Computed values

compound	space group	system	method	remark	principal component of A(¹⁷⁷Hf) with the smallest absolute value [MHz]	¹⁷⁷Hf principal hyperfine coupling constant (middle by magnitude) [MHz]	¹⁷⁷Hf principal hyperfine coupling constant (largest in magnitude) [MHz]
monoclinic HfO2	P21/c	interstitial B, charge -2, spin 1/2, about C1 symmetry, nucleus: Hf with 7 O at 2.02 to 2.40 Å and 1 B at 2.66 Å, 2.66 Å from the atom with the most spin	HSE	hardly checked against measurements for such a metal; this charge is never the stable one; the orbital term is left out, and may be large; the isotropic part lacks core polarization	28.0	29.0	34.7